First-principles data

A zinc-on-aluminum substitution paired with an yttrium-on-aluminum substitution in α-Al2O3 (charge 0, spin 1/2, about C1 symmetry, nucleus: Y with 8 O at 2.07 to 3.04 Å, part of the defect, 4.19 Å from the atom with the most spin) was studied in PBEsol on HSE06 geometries, where its Voronoi atomic spin population ρ equals 0.009 electrons.

Within PBEsol on HSE06 geometries, a technetium-on-silicon substitution in β-Si3N4 (charge -2, spin 1/2, about C1 symmetry, nucleus: Tc with 5 N at 1.96 to 2.45 Å, part of the defect and with the most spin) is found to have a Voronoi atomic spin population ρ of 0.655 electrons.

Within r2SCAN on HSE06 geometries, a chromium-on-hafnium substitution in hafnium zirconium oxide (HfZrO4) (Pc) (polar orthorhombic phase, Hf and Zr in alternate (001) planes, charge -2, spin 2, about C1 symmetry, nucleus: Cr with 5 O at 2.05 to 2.28 Å, part of the defect and with the most spin) is found to have a Voronoi atomic spin population ρ of 3.681 electrons.

A zirconium-on-hafnium substitution paired with a tantalum-on-hafnium substitution in ferroelectric orthorhombic HfO2 (charge -1, spin 1, about C1 symmetry, nucleus: Ta with 7 O at 2.12 to 2.30 Å, part of the defect and with the most spin) was studied in PBEsol on HSE06 geometries (remark: the electron may be partly the host's own), where its Voronoi atomic spin population ρ equals 1.091 electrons.